DFT results

With r2SCAN, we obtain for an O atom (bonded to 3 In and 1 Zn; 3.65 Å from the defect) at an O vacancy (charge +2; the missing O was bonded to 4 In; nearest metals In at 2.1 Å, In at 2.3 Å, In at 2.6 Å, In at 2.7 Å and Zn at 3.0 Å) in amorphous In-Zn-O with In:Zn = 1:1 (remark: such values missed their lab check; a learned potential made the glass; includes a lasting rearrangement of the glass; the sign means little, as η is near 1) a NQCC C_Q for ¹⁷O of -2.29 MHz and an electric-field-gradient (EFG) asymmetry η of 0.99. With rev-vdW-DF2, we obtain for an adatom of Bi on free-standing monolayer PdSe2 (pentagonal) (remark: such values missed their lab check) a (+/0) thermodynamic transition level above the valence band edge of 0.18 eV, a donor ionization energy (+/0) of 1.21 eV, a (+1/0) charge transition level relative to the vacuum level of -5.41 eV, an acceptor ionization energy (0/-) of 1.19 eV, a (0/-) thermodynamic transition level below the conduction band edge of 0.20 eV and a (0/-1) charge transition level relative to the vacuum level of -4.41 eV. Calculations on O substituting for N (O_N) in zinc-blende BN (charge 0, spin 1/2, about Td symmetry, nucleus: B with 4 N at 1.56 to 1.57 Å, 2.56 Å from the atom with the most spin, mean of 12 alike) with DD-PBE0 on HSE06 geometries (remark: this charge is never the stable one; may not be the lowest state of this charge; not fully relaxed; the cell is far too small for this state) yield a ¹¹B Fermi contact term A_iso of 0.35 MHz, an A_dip(¹¹B) (A∥ = A_iso + 2A_dip) of 0.59 MHz, a boron-11 quadrupole coupling constant (QCC) of 0.17 MHz and a Voronoi atomic spin population ρ of 0.010 electrons. Calculations on the elementary step CH3CHCH* + * → CH3CCH* + H* on Ru(10-11) with r2SCAN+rVV10//rev-vdW-DF2 (remark: not checked against measurements) yield a surface reaction energy ΔE, each adsorbate in its own cell of -0.76 eV. With LAK, we obtain for D024 HfPd3 (r2SCAN structure) a ballistic conductance per unit area across the (0001) plane of 0.272 ×10¹⁵ S/m², a ballistic conductance per unit area across the (10-10) plane of 0.193 ×10¹⁵ S/m², a ballistic conductance per unit area across the (11-20) plane of 0.189 ×10¹⁵ S/m² and a ballistic conductance per unit area across the (10-11) plane of 0.202 ×10¹⁵ S/m². With RPBE, we obtain for the Σ33(554)[1-10] symmetric tilt GB in fcc Cu (remark: not checked against measurements; the work of separation may be too high; may not be converged; may depend on the cell's size) a separation work of 1.94 J/m². Calculations on the band of the torsion of OH2 bonded to Hf (3 modes per cell) on hydroxylated monoclinic HfO2(-111) slab carrying 2.3 terminal OH groups, 2.3 bridging OH groups and 2.3 H2O molecules per square nanometer (1.3 nm² cell) with PBEsol (remark: such values missed their lab check in r2SCAN+rVV10) yield a harmonic vibrational frequency (intensity-weighted average) of 537 1/cm. Calculations on the gas-phase dissociative electron attachment e⁻ + CrCp → Cr⁻ + Cp with PBE0-D3(BJ)//ωB97X-D3(BJ) (remark: not checked against measurements) yield a 0 K thermochemical limit for the reaction of 1.95 eV. Calculations on the (4 3 -1) free surface of NiAl [#221] (unreconstructed, vicinal to (110)) with PBEsol (remark: not checked against measurements) yield an E_vac − EF of 4.67 eV. With B3LYP-D4/C-PCM, we obtain for the first TS along the Si-N cleavage path for attack of NH3 on the silicon nitride model cluster Si(NHSiH3)2F-NHSiH3 (solvent: water) (3 further explicit waters, etchant at 1 mol/L, associative path; at this point: Si-O forms and H transfer) a distance between the central Si and the leaving N of 1.734 Å, an imaginary frequency magnitude of 113 1/cm, a length of the forming Si–O bond of 2.277 Å and an attack angle relative to the bond to the leaving group of 84 °. With r2SCAN+rVV10, we obtain for the reaction IMe → C5H7N2* + H* (by C-H scission; IMe = 1,3-dimethylimidazol-2-ylidene) on clean W(110) surface (1.13 nm² cell) a Bader charge of the reacting C atom at the transition state of 0.17 e and a Bader charge of the reacting H atom at the transition state of -0.12 e. Calculations on an O atom (bonded to 2 In and 2 Zn; 2.79 Å from the defect) at interstitial H (charge +1; as a hydroxyl; nearest metals Zn at 2.3 Å, In at 2.6 Å, In at 2.8 Å, In at 2.9 Å and Zn at 3.2 Å) in amorphous In-Zn-O with In:Zn = 1:2 with r2SCAN (remark: not checked against measurements; a learned potential made the glass; without the cell's charged background, about 0.2 eV higher per unit of positive charge; with the core hole its sign may differ) yield a ΔEB(O 1s, initial state) with respect to the pristine-film O average of 0.21 eV and an initial-state ΔBE(O 1s) vs. the same atom without the defect of 0.41 eV.